Compound & Symmetry & System & Functional & Remark & Result \\
\hline
Si_Al near the a-Al$_{2}$O$_{3}$/a-SiO$_{2}$ interface & - & 4-coordinated site (all O) in amorphous Al$_{2}$O$_{3}$, 1.7 Å away from interface 2 & r²SCAN & one site in one model; the glass itself may hold the carrier; includes a wider rearrangement of the stack; not converged with the cell's size; an unsure charge correction; the same calculation in HSE06 missed its lab check & E(+1/-1) − E$_{V}$, with E$_{V}$ of amorphous Al$_{2}$O$_{3}$ 3.59 eV \\
Si$_{3}$N$_{4}$/Al$_{0.25}$Ga$_{0.75}$N system (polar Al$_{0.25}$Ga$_{0.75}$N orientations) & - & Ga atom (bonded to 3 N at 1.89 Å; 4.4 Å from the defect's centre; 1.0 Å into the Al0.25Ga0.75N from the interface at the metal face (0001) of Al0.25Ga0.75N) at interstitial H (charge +1; 1.8 Å into the amorphous Si3N4 from the interface at the metal face (0001) of Al0.25Ga0.75N) in a stack & PBEsol ΔSCF on HSE06 geometries & atoms' shifts narrowly missed their lab check; one small model of the interface; includes a wider rearrangement of the stack; a bond of the stack has broken & Ga 2p binding energy minus its average over interior sites of the Al$_{0.25}$Ga$_{0.75}$N without the defect 1.02 eV; gallium 2p chemical shift excluding final-state screening, referred to the average photoemission line inside the Al$_{0.25}$Ga$_{0.75}$N without the defect 1.08 eV; screening part of ΔBE(Ga 2p) vs. avg. BE inside defect-free Al$_{0.25}$Ga$_{0.75}$N -0.06 eV \\
reaction Ru(acac)2(CO)2(g) + 10/3 O3(g) → Ru(s) + 4 CO2(g) + 8 CO(g) + 7 H2(g) & - & acac: acetylacetonate & optB88-vdW//rev-vdW-DF2 & this method missed its lab check, putting depositions too far uphill & ZPE-uncorrected reaction energy (electronic energies only) -13.64 eV; Gibbs reaction energy at 200 °C, all gases at 1 bar each -25.14 eV; Gibbs reaction energy at 300 °C, all gases at 1 bar each -27.17 eV; Gibbs reaction energy at 400 °C, all gases at 1 bar each -29.20 eV \\
amorphous GaZnO_x (Ga/Zn = 5/1) & - & Ga atom (bonded to 4 O; 1.99 Å from the defect) at an O vacancy (charge 0; the missing O was bonded to 3 Ga; nearest metals Ga at 1.5 Å, Ga at 1.5 Å, Ga at 2.0 Å, Ga at 3.2 Å and Zn at 3.3 Å) & r²SCAN & such values missed their lab check; a learned potential made the glass & C_Q(⁷¹Ga) 26.0 MHz; η$_{Q}$ 0.71 \\
hexagonal La2O3 & P-3m1 & N on O's site next to Zr on La's site, charge +3, at a 4-fold site of O, C1 symmetry, local vibrational mode: the only one found about its light atoms, mainly a stretch of O-N & PBEsol at r2SCAN's lattice & its lab check passed, but had no case like this & harmonic vibrational frequency 1090 cm⁻¹ \\
C & Fd-3m & Sn on C's site next to a vacancy of C, charge +1, spin 1/2, about C2h symmetry, nucleus: C with 4 C at 1.51 to 1.55 Å, 1.51 Å from the atom with the most spin, mean of 2 alike & r2SCAN on HSE06 geometries & in a test radical the isotropic part was over 25% off the all-electron value & isotropic ¹³C hyperfine coupling constant -8.81 MHz; dipolar ¹³C hyperfine coupling constant T (A∥ = a$_{iso}$ + 2T) 0.80 MHz \\
bare Ir(111) & - & F atom (bonded to Ta, and to Ir of the surface; one of 2 alike) of intact adsorbed TaF5, coverage 0.98 per nm² & r2SCAN+rVV10 & - & F–Ta bond length 2.01 Å; F(adsorbate)-Ir(surface) bond distance 2.20 Å; z − z(top heavy atom of the adsorbate-free surface) 2.2 Å \\
NO on P's site in free-standing monolayer phosphorene & - & - & r2SCAN+rVV10 & - & stable charge state at midgap Fermi level 0.00 e \\
pristine In$_{0.5}$Ga$_{0.5}$As (110) facet & - & surface As atom (bonded to Ga and 2 In, and to Si of the adsorbate; 0.5 Å below the adsorbate-free surface's top heavy atom) beside reacted Si2Cl6 (split into Cl5Si2 (on As) and Cl (on Ga)), θ = 0.69 nm⁻² & PBEsol ΔSCF on r2SCAN+rVV10 geometries & its lab check passed, but had no case like this; the alloy is an ordered stand-in; other products may be lower & ΔBE(As 3d5/2) vs. the substrate peak 0.41 eV \\
a single Ti adatom on Au(111) under 3% of biaxial compression & - & - & r2SCAN+rVV10 & - & d$_{min}$(adatom–Au) at the saddle point of the lowest-energy hopping path 2.56 Å; h$_{TS}$ of the easiest hop (zero at the clean surface's outermost atom) 1.97 Å; Bader charge at the saddle point of the lowest-barrier hop 1.21 e; magnitude of the adatom's Hirshfeld spin moment at the transition state of the lowest-barrier hop 1.87 μ_B \\
Nb4N3 & I4/mmm & F trapped at a vacancy of N, the lowest of the inequivalent N sites, F next to 6 Nb & r²SCAN & - & shortest F-Nb interatomic distance 2.33 Å; off-center displacement of F from the vacancy at the nearest ideal N site 0.00 Å \\
the gas-phase abstraction AlH(CH3)2 + CF3 → Al(CH3)2 + CHF3 & - & - & ωB97M-V//ωB97X-D3(BJ) & this method missed its lab check on activation energies & H(TS) − H(separated reactants) at 298 K on the doublet (S = 1/2) surface 2.0 kJ mol⁻¹ \\